DFT results

Crystal & Symmetry & Case & observed & Functional & Result \\
\hline
rhombohedral CsRb$_{2}$Ag$_{3}$As$_{2}$ & R$\bar{3}$m, no. 166 & -4.5% biaxial strain in (0001), no Poisson relaxation & - & LAK & computed smallest direct gap 1.485 eV \\
orthorhombic SrGaF$_{5}$ & Immm, no. 71 & - & - & PBEsol & computed smallest direct gap 5.622 eV \\
BaSrO4 & C2/m & at 8 GPa & - & evGW@r2SCAN & computed smallest direct gap 5.240 eV; median ħω of optical transitions 13.19 eV \\
triclinic C$_{10}$H$_{12}$N$_{2}$O$_{8}$S$_{2}$ & P$\bar{1}$, no. 2 & (001)-plane biaxial strain: -2% & - & r2SCANh & computed smallest direct gap 4.762 eV \\
AlSe & - & two-dimensional crystal, under an in-plane biaxial strain of -1% & - & rev-vdW-DF2 & computed smallest direct gap 2.740 eV \\
trigonal BaMg$_{2}$P$_{2}$O$_{8}$ & P$\bar{3}$, no. 147 & (0001)-plane biaxial strain: -3% & - & r2SCAN & computed smallest direct gap 5.641 eV \\
tetragonal Sr$_{2}$ZrO$_{2}$Se$_{2}$ & I4/mmm, no. 139 & - & - & HSE06 & computed smallest direct gap 2.854 eV; median ħω of optical transitions 7.300 eV \\
orthorhombic Sc$_{4}$N$_{2}$Te$_{3}$ & Pnma, no. 62 & - & - & HSE06 & computed smallest direct gap 1.787 eV \\
orthorhombic Ba$_{2}$HfOS$_{3}$ & Immm, no. 71 & (001)-plane biaxial strain: +1% & - & PBEsol & computed smallest direct gap 1.641 eV \\
monoclinic Sr$_{3}$CaO$_{12}$ & C2, no. 5 & shear strain of +1.8% between the [010] and [001] directions & - & PBEsol & computed smallest direct gap 2.295 eV \\
triclinic Cu$_{2}$HgSiS$_{2}$TeSe & P1, no. 1 & (001)-plane biaxial strain: -4.5% & - & r2SCAN & computed smallest direct gap 0.776 eV \\
tetragonal Ti$_{2}$RuNiBi$_{2}$ & I$\bar{4}$2d, no. 122 & +1.6% biaxial strain in (001), no Poisson relaxation & - & r2SCAN+SOC & computed smallest direct gap 0.596 eV \\
Ca2TeSe & P4/mmm & - & - & GW (G0W0 from HSE06) & computed smallest direct gap 1.481 eV \\
monoclinic Mg$_{2}$SiO$_{4}$ & C2/m, no. 12 & - & Mg2SiO4 (forsterite, Pnma): optical gap = 7.5 eV (single crystal, onset of absorption, possibly excitonic, band gap may be higher, optical transmission) & CAM-B3LYP & computed smallest direct gap 9.774 eV; median ħω of optical transitions 18.18 eV \\
Ag2SiO3 & P212121 & +1.6% uniaxial strain along [010] & - & r2SCANh & computed smallest direct gap 1.824 eV \\
orthorhombic CO$_{2}$ & Pbcn, no. 60 & at 1.5 GPa & - & r2SCAN+D3(BJ) & computed smallest direct gap 7.401 eV \\